Q: What does harmonic transition-state theory on optB88-vdW//rev-vdW-DF2 give for the reaction CH3CH* → CH2CH* + H* on Si-terminated MnP-type RhSi(011) (axes b < a < c) (remark: the same calculation in rev-vdW-DF2 missed its lab check on barriers)?
A: The log₁₀ of the forward rate constant k_f (s⁻¹) at 200 °C is 4.3, the log₁₀ of the forward rate constant k_f (s⁻¹) at 300 °C is 5.8, the log₁₀ of the forward rate constant k_f (s⁻¹) at 400 °C is 6.8 and the log10 of the backward rate constant in site⁻¹ s⁻¹ at 300 °C and unit coverages is 5.2.

Q: What does rev-vdW-DF2 give for the dissociation of adsorbed Ta(C2H4)Br4 into adsorbed TaBr4 and C2H4 on the Al-terminated Al3Ta(110) surface (remark: this method missed its lab check)?
A: The energy barrier for the surface reaction from the adsorbed initial state is 0.66 eV.

Q: What does rev-vdW-DF2//r²SCAN+rVV10 give for MoCl5 adsorbed on Co native oxide surface model: wurtzite CoO(0001), 5.7 OH/nm², all bridging (1.40 nm² supercell) (remark: not checked against measurements; includes a rearrangement of the surface; this method nearly closes the oxide's gap)?
A: The energy change on adsorption of the intact molecule (negative if bound) is -4.07 eV.

Q: What does scalar-relativistic Hartree-Fock give for a pair of neutral La atoms in vacuum (lowest electronic state found, classical scattering, repulsive part of the potential, vs. center-of-mass energy) (remark: not checked against measurements)?
A: The momentum-transfer cross section at 100 eV is 6.78 Å², the momentum-transfer cross section at 300 eV is 4.17 Å², the momentum-transfer cross section at 1000 eV is 2.19 Å² and the momentum-transfer cross section at 3000 eV is 1.16 Å².

Task: estimate the DD-r²SCAN result for interstitial Co in wurtzite GaN (P63mc) (in its lowest form at each charge) (remark: not checked against measurements).
Answer: trap level E_t − E_v (2+/+) 1.31 eV, d(E_T − E_V)/dp, +2/+1 level -10 meV/GPa and pressure coefficient of E_C − ε(+2/+1) 47 meV/GPa

Task: estimate the PBEsol on rescaled r²SCAN geometries result for an isolated 0.74 nm thick (111) slab of cubic AlNi (Pm-3m, #221) (9 atomic layers thick, Al-terminated top and bottom, top side covered with 7.1 ordered Cl adatoms per nm², current in the [1-21] direction at 300 K) (remark: not checked against measurements).
Answer: ballistic conductance per unit width for a Fermi level shift of -0.2 eV 7.53 G₀/nm, ballistic conductance per unit width for a Fermi level shift of -0.1 eV 8.16 G₀/nm, ballistic conductance per unit width for a Fermi level shift of +0.1 eV 10.1 G₀/nm and ballistic conductance per unit width for a Fermi level shift of +0.2 eV 10.5 G₀/nm

Task: estimate the dielectric-dependent range-separated hybrid r²SCAN result for (F_Se–V_Se) pair, both in one Se plane, in free-standing trigonal-prismatic (2H) monolayer WSe2 (remark: the same atoms are lower as another defect; such values missed their lab check).
Answer: trap level E_t − E_v (+/0) 1.04 eV, trap depth E_c − E_t (+/0) 1.53 eV, position of the +1/0 defect transition level relative to E_vac -4.72 eV, trap level E_t − E_v (0/−) 1.98 eV, trap depth E_c − E_t (0/−) 0.60 eV and position of the 0/-1 defect transition level relative to E_vac -3.79 eV

Q: What does r²SCAN with HSE06 band edges give for As on O's site in rutile GeO2 (P42/mnm) (remark: a further charge may be stable; this method missed its lab check)?
A: The most positive thermodynamically stable charge state is 5 e and the q_min (lowest stable charge state) is -1 e.

Q: What does r2SCAN give for the B–vacancy complex in cubic Al (Fm-3m, #225) (B adjacent to 5 Al)?
A: The shortest B-Al interatomic distance is 2.10 angstrom and the B offset from the closest perfect-lattice Al position (a vacancy) is 1.80 angstrom.

Q: What does HSE06-D3(BJ)//r²SCAN+rVV10 give for the reaction O-H* + Si(nPr)Cl3 → O-Si(nPr)Cl2* + HCl (first ligand exchange) on low-cristobalite SiO2(101) with 4.9 single silanol groups per square nanometre (1.63 nm² surface cell) (remark: not checked against measurements)?
A: The ΔE_ads before reaction (negative if bound) is -0.71 eV, the reaction energy ΔE, separated reactants → separated products is -0.56 eV, the ΔE_rxn from the separated reactants to the separated products, at the most favourable site found is -0.73 eV, the energy change from separated reactants to products still adsorbed on the surface is -1.07 eV and the E_des (product) is 0.52 eV.

Q: What does TASK give for a three-coordinated Si dangling-bond site (all three neighbours O) near the interface of SiO2 on a Si(001) substrate, interface model 4 (at a depth of 3.8 Å in amorphous SiO2 from interface 1) (remark: one site in one model; one charge is only metastable; the same calculation in HSE06 missed its lab check)?
A: The ε(0/-1) − E_VBM, Si is 2.01 eV.

Task: estimate the DD-r²SCAN result for manganese on the tin site in rutile SnO2 (most stable geometry for each charge state) (remark: not checked against measurements).
Answer: V_rel (q = +1, E_F = VBM) -7.0 Å^3 and relaxation volume ΔV_rel of the +1 charge state, Fermi energy at the conduction band edge 1.6 Å^3

Task: estimate the harmonic transition-state theory on r²SCAN+rVV10//rev-vdW-DF2 result for Mo–Cl bond scission in MoCl* to give Mo* and Cl* on I-modified Mo(110) (6.2 I adatoms per nm²) (surface cell area 1.12 nm²) (remark: the same calculation in rev-vdW-DF2 missed its lab check on clean surfaces' barriers; the barrier may be too high, as the path starts above the reactants' lowest state).
Answer: log₁₀ of the forward rate constant k_f (s⁻¹) at 200 °C 5.1, log₁₀ of the forward rate constant k_f (s⁻¹) at 300 °C 6.2, log₁₀ of the forward rate constant k_f (s⁻¹) at 400 °C 7.1 and log10 of the backward rate constant in site⁻¹ s⁻¹ at 300 °C and unit coverages 5.0

Q: What does r²SCAN+rVV10 give for atomic F adsorbed on fluorinated α-Al2O3(1-102), with 8.2 terminal F and 8.2 bridging F per nm² (coverage 0.82 per nm²) (remark: the gap nearly closes, so it's sensitive to the cell and method; the clean slab may have lower forms; the surface is metastable, as it has a lower form; a bond of the surface opens)?
A: The total Bader charge summed over the adsorbate atoms, net of nuclear charge is -0.86 e, the vacuum level shift upon adsorption is 0.44 eV and the adsorbate spin magnetic moment from Hirshfeld partitioning (absolute value) is 0.00 μ_B.

Task: estimate the r²SCAN+rVV10 result for polar orthorhombic (Pca21) ZrO2 with Mg on 3.12% of the cation sites and compensating vacancies on 1.56% of the O sites ((001) film at -2% biaxial strain, one quasi-random Zr31MgO63 cell, uniform polarization reversal with oxygen crossing the cation planes, through Pbcm) (remark: this method missed its lab check; real films switch at far lower fields).
Answer: homogeneous-switching coercive field from the path's steepest slope, forward 13.5 MV/cm and theoretical intrinsic coercivity from the steepest slope of the polarization-reversal path, backward 13.5 MV/cm

Q: What does HSE06 give for W-site In in free-standing 2H-WS2 single layer (remark: such values missed their lab check)?
A: The trap level E_t − E_v (+/0) is 0.18 eV, the trap depth E_c − E_t (+/0) is 2.19 eV, the position of the +1/0 defect transition level relative to E_vac is -5.94 eV, the trap level E_t − E_v (0/−) is 1.34 eV, the trap depth E_c − E_t (0/−) is 1.02 eV and the position of the 0/-1 defect transition level relative to E_vac is -4.77 eV.